Simulation summary

Crystal  System  Method  Remark  net QTAIM charge on the adsorbate [e]  Δφ on adsorption [eV]  top harmonic vibrational frequency of the adsorbed species [cm⁻¹]
SiH3SiH2* on Si-precovered Rh(211), 3.7 Si nm⁻²  1.07 nm² cell  rev-vdW-DF2  a bond is so stretched that an adsorbate may be little more than its pieces; a pose with a barely broken bond is lower; an adsorbed state may be short-lived  0.64  -0.36  2170